Simulation summary

With RPBE, we obtain for Mg substituting for Sc at the Σ11 (113)[11̄0] symmetric tilt grain boundary of L1₂ Al₃Sc (with 0.9 solute atoms per square nanometre) (remark: not checked against measurements) a segregation energy relative to the equivalent site in bulk Al₃Sc (negative if bound), most stable site of -0.59 eV.